Calculated properties

the gas-phase protolysis TaH2I3 + H2 → TaH3I2 + HI was studied in transition-state theory with Eckart tunneling on ωB97M-V//ωB97X-D3(BJ) (remark: this method missed its lab check on rates), where its log10 of the reaction probability per collision (100 °C, high-pressure limit) equals -21.0, its log10 of the reaction probability per collision (200 °C, high-pressure limit) equals -17.1, its log10 of the reaction probability per collision (300 °C, high-pressure limit) equals -14.6 and its log10 of the reaction probability per collision (400 °C, high-pressure limit) equals -12.8.
gaseous RhF2 (name: rhodium difluoride) was studied in binary-encounter-Bethe (BEB) theory on G0W0 levels//ωB97X-D3(BJ) (remark: not checked against measurements), where its electron-impact ionization rate coefficient (Maxwellian electrons, kT = 2 eV) equals 9.5e-17 m³/s, its electron-impact ionization rate coefficient (Maxwellian electrons, kT = 3 eV) equals 9.7e-16 m³/s, its electron-impact ionization rate coefficient (Maxwellian electrons, kT = 5 eV) equals 7.5e-15 m³/s and its electron-impact ionization rate coefficient (Maxwellian electrons, kT = 10 eV) equals 4.4e-14 m³/s.
antipolar orthorhombic (Pbca) ZrO2 with Y on 12.5% of the cation sites and compensating vacancies on 3.12% of the O sites (clamped to the polar phase's (001) plane at 0% biaxial strain, in its own lowest orientation, one quasi-random Zr28Y4O62 cell) was studied in r2SCAN+rVV10, where its effective coordination number of Y equals 6.7, its mean bond length of Y equals 2.284 Å, its effective coordination number of Zr equals 6.6, its mean bond length of Zr equals 2.140 Å, its effective coordination number of O equals 3.4 and its mean bond length of O equals 2.151 Å.
Within PBE0-D3(BJ) on r2SCAN+rVV10 geometries, the reaction Si-O + HBr → Si-Br + H-O of one molecule with one Si-O bond in OSG (SiCOH) with one methyl group per three Si atoms (modeled as Si30C10O55H30) (typical-bond average, N = 3) (remark: the same calculation in r2SCAN+rVV10 missed its lab check on reaction energies; the glass is a bond-switching model; at some sites the attacked bond doesn't fully break) is found to have a reaction energy (from the free gas and the empty glass, negative if favourable) of 1.16 eV.
An ordered monolayer of the alkyne C10H18 (R-C≡CH → RCC* + ½ H2, R = octyl) on bare Ta(110) (3.72 molecules per nm², 2 per cell) was studied in rev-vdW-DF2 (remark: not checked against measurements), where its reaction energy per molecule (from the uncoated surface and the gas, negative if favourable) equals -4.59 eV, its reaction energy per area (from the uncoated surface and the gas, negative if favourable) equals -17.1 eV/nm² and its work function of the uncoated surface equals 4.99 eV.
Rh incorporated on the Si sublattice in cobalt disilicide (CoSi2) (Fm-3m) (chemical-potential range limited by precipitation of the pure elements or by vacancies forming spontaneously, without other compounds as competing phases) was studied in r2SCAN meta-GGA (remark: not checked against measurements), where its solution energy (Co-rich, Rh from bulk Rh) equals 0.13 eV and its solution energy (Si-rich, Rh from bulk Rh) equals 0.75 eV.
Within HSE06 (relaxed in HSE06), self-trapped holes (a peroxide at charge +2) in amorphous In-Ga oxide (In:Ga = 1:5) (E_F at the CBM, relative to the defect-free film) (remark: a learned potential made the glass; not checked against measurements, and a related check on crystals missed) is found to have a standard deviation over sites at the top of the valence band of the formation energy (charge +2) of 0.32 eV and a standard deviation over sites at the top of the valence band of the formation energy (charge +1) of 0.12 eV.
A defect pair of Al incorporated on the Ga sublattice and Zn incorporated on the Ga sublattice in monoclinic gallium(III) oxide (charge +1, spin 1, on the Ga site with 4 O at a mean 1.84 Å and the Ga site with 6 O at a mean 2.00 Å, about C1 symmetry, nucleus: Al with 6 O at 1.87 to 1.99 Å, part of the defect, 1.97 Å from the atom with the most spin) was studied in DD-PBE0 on HSE06 geometries (remark: the isotropic part lacks core polarization), where its isotropic ²⁷Al hyperfine coupling a equals -8.19 MHz and its axial ²⁷Al hyperfine coupling b (A∥ = a + 2b) equals 0.51 MHz.